First-principles data

Cu4BiP3S4 in Pm by PBEsol -> crystal density 5.100 g/cm^3, mean nearest-neighbor separation 2.216 Å, lattice parameter a 5.230 Å, b 3.758 Å, c 11.33 Å, β (conventional cell) 90.35 deg